DFT results

compound, symmetry, system, theory, result
Cu2GeS3 (copper germanium sulfide), Imm2, "As_S (next to 3 Cu and 1 Ge), 1 in 15", r²SCAN, lattice parameter a 3.736 Å; cell parameter along the b axis 11.17 Å; c lattice constant 5.317 Å; average nearest-neighbor distance at the 4-coordinate dopant site 2.329 Å; per-atom volume change ΔV/V0 0.989 %
(100)-oriented Ag2CuInSe4 surface, I-42m, 14.2 Å film, PET-OMAD-S (machine-learned potential), surface energy 0.35 J/m²
AlAs3Ga3P, Pmm2, -, HSE, calculated Eg 1.87 eV
L12 TaCo3, Pm-3m, "Li substituting for Co, 1 in 24", HSE, density of states N(E) averaged over approximately EF ± 0.4 eV 0.317 states/eV per atom